rocksalt CaO, +4.5% shear deformation between [110] and [001]; r2SCAN; mean NN distance: 2.405 Å; shortest Ca–X distance (X in the first shell): 2.405 Å; maximum distance from Ca to its first-shell neighbors: 2.405 Å
LaFClI (space group R3m), biaxially strained by +1.5% in the (0001) plane; HSE06+D3; length of lattice vector a: 4.289 Å; c-axis lattice parameter: 21.78 Å; calculated density: 4.598 g/cc; mean NN distance: 2.817 Å; shortest Cl–X distance (X in the first shell): 2.979 Å; maximum distance from Cl to its first-shell neighbors: 2.985 Å
MoW2Co (space group Ama2); LDA (remark: doubtful); average volume per atom: 14.0 Å³/atom
MgHg2ZnSe4 (space group R3m), on the lattice of MgHg2ZnS4; HISS; calculated minimum vertical band gap: 1.679 eV